First-principles data

Crystal; Space group; System; Method; Remark; Result
Cd5HgO6; No. 12; -; r²SCAN; -; "lattice constant a 5.806 Å; lattice constant b 10.03 Å; lattice constant c 5.804 Å"
TiRu3Al2; P4/mmm; neutral Ru-on-Al antisite, 24-atom cell, from the pure elements; PBEsol; doubtful; formation energy 2.13 eV
Zr2MoRh; Fm-3m; -; PET-MAD-S 1.6 (machine-learned potential); -; lowest optical phonon at the zone centre (negative if imaginary) 153.7 cm⁻¹
Pt6CuIn; No. 123; neutral Pt vacancy defect (VPt) (next to 4 Cu and 8 Pt), 32 atoms per supercell; OFR2; doubtful: the average over energy may be far from the value at the Fermi level itself, and can even change the other way; density of states within about 0.4 eV of the Fermi level 0.837 states/eV per atom
Rh2InP(100) slab; No. 59; 5.3-Å-thick slab; HSE06; -; calculated band gap 0.00 eV
Sr4Pt2Au(0001) slab; No. 166; 8.5-Å-thick slab; LDA; -; work function 2.71 eV
Ba6MgPbO2; No. 225; -; r²SCAN+D3(BJ); -; formation energy -1.38 eV/atom
Ga4AlPSb4(11-20) slab; No. 160; 6.4-Å-thick slab; PET-OMAD-S (machine-learned potential); -; surface energy 0.54 J/m2
zircon-type ScVO4; I41/amd; (110) surface, 7.2 Å film; PBEsol; -; electron affinity 5.24 eV
Mo3Ir; Pm-3n; Hf substituting for Mo, 1 in 24; HSE06; doubtful: it includes the strain energy of another functional's geometry; substitution energy -0.81 eV
NaAg2AsO4; I-42m; (100) surface, 12.3 Å film; HSE06; -; calculated band gap 1.91 eV
Rh14SiGe; No. 42; -; AM05; -; calculated band gap 0.00 eV